Simulation summary

Crystal  Symmetry  Method  Valence spin splitting [meV]  Valence spin splitting coefficient α [eV Å]  Conduction spin splitting [meV]  Conduction spin splitting coefficient α [eV Å]
C10H7F3O3  P-1  r²SCAN with spin–orbit coupling  0.00  0.00  0.00  0.00